orthorhombic silicon diarsenide (Pbam) (temperature: 300, bands: hse06, carriers: holes, doping: 19) was studied in strained cells' levels (r2SCAN, without spin-orbit coupling), where its holes' deformation potential equals 3.0 eV.
Within r2SCAN with the gap of G0W0@r2SCAN, with independent particles, AuO (P21/c) (gap: G0W0, wavelength: 193, period: 100, width: 30, height: 150) is found to have a film's refractive index n at 193 nm of 2.12 and a film's extinction coefficient k at 193 nm of 1.31.
GaN5 (Cm) was studied in r2SCAN with independent particles and HSE06's gap, where its Abbe number equals 25.1, its spread of the onset of absorption between polarisations equals 0.65 eV, its electronic permittivity by independent particles equals 3.15, its limiting solar efficiency of a film 500 nm thick equals 0.0 % and its absorption coefficient at 589 nm equals 0.00 per μm.
Within r2SCAN+U, Mn3CrO4 (Cmmm) is found to have a density of 5.30 g/cm³ and an energy above competing phases of 106 meV/atom.
TiNbO3N (Imm2) was studied in r2SCAN, where its magnetic moment equals 0.00 μB/atom.
barium nickel trioxide (BaNiO3) (Pnma) (temperature: 300) was studied in r2SCAN, where its lattice thermal conductivity in its best direction at 300 K by the Boltzmann equation in r2SCAN equals 40.72 W/(m K), its mean lattice thermal conductivity with one isotope of each element at 300 K by the Boltzmann equation in r2SCAN equals 17.20 W/(m K), its share of the heat-carrying phonons' scattering that is by four-phonon collisions at 300 K by the Boltzmann equation in r2SCAN equals 10.3 %, its free path beyond which half of the heat is carried at 300 K by the Boltzmann equation in r2SCAN equals 22.9 nm, its lattice thermal conductivity along a at 300 K by the Boltzmann equation in r2SCAN equals 40.72 W/(m K) and its lattice thermal conductivity along b at 300 K by the Boltzmann equation in r2SCAN equals 3.23 W/(m K).
Within r2SCAN, KSr2BiTi4O12 (Pmm2) is found to have a formation energy of -3.05 eV/atom.
Within linear response in r2SCAN, Dy5AsSe5 (C2/m) is found to have an electron-phonon coupling λ of 0.27.
Hf3Al4C6 (R-3m) was studied in r2SCAN, where its ratio of the second-greatest to the greatest of the three principal plasma energies equals 1, its share of sunlight that a flat surface absorbs equals 63 %, its transmittance of daylight through a film 10 nm thick equals 56 %, its plasmonic quality −ε1/ε2 at 633 nm equals 0.00, its reflectance at 633 nm equals 35 % and its contrast of the reflectance between polarisations at 633 nm equals 1 points.
LaCo4Sn3Sb9 (R3) (temperature: 600, bands: hse06, carriers: electrons, doping: 19) was studied in AMSET without the carriers' screening of phonons (r2SCAN's bands fitted to HSE06's, with spin-orbit coupling), where its Seebeck coefficient with 10¹⁹ electrons per cm³ at 600 K by AMSET equals -452 μV/K, its peak power factor with electrons at 600 K by AMSET equals 59.8 μW/(cm K²), its peak power factor with electrons at 600 K by AMSET along the best axis equals 64.6 μW/(cm K²), its ratio of the best axis's peak power factor with electrons at 600 K by AMSET to the worst axis's at that doping equals 1.1 and its peak figure of merit with electrons at 600 K for an assumed lattice equals 2.02.
Within r2SCAN, Y7ZrW4N16 (Pm) is found to have a formation energy of -1.45 eV/atom.
Within r2SCAN, the (112) face of MgIn (P4/mmm) is found to have a work function of 3.83 eV.
The (001) face of NaGaBiSb3 (Pnma) was studied in r2SCAN+rVV10 (remark: may be polar), where its surface energy equals 0.58 J/m2.
Fe4CoNi (P-3m1) was studied in r2SCAN, where its bulk modulus equals 189 GPa.
Within r2SCAN, HfSnO4 (Cmmm) (temperature: 300, grain: 20) is found to have a lattice thermal conductivity in its best direction at 300 K by the Boltzmann equation in r2SCAN of 46.50 W/(m K), a mean lattice thermal conductivity with one isotope of each element at 300 K by the Boltzmann equation in r2SCAN of 33.53 W/(m K), a share of the heat-carrying phonons' scattering that is by four-phonon collisions at 300 K by the Boltzmann equation in r2SCAN of 3.7 %, a free path beyond which half of the heat is carried at 300 K by the Boltzmann equation in r2SCAN of 75.2 nm, a lattice thermal conductivity along a at 300 K by the Boltzmann equation in r2SCAN of 25.31 W/(m K) and a lattice thermal conductivity along b at 300 K by the Boltzmann equation in r2SCAN of 26.92 W/(m K).
Y3AlSi5 (I41md) was studied in PBEsol, where its formation energy equals -0.63 eV/atom.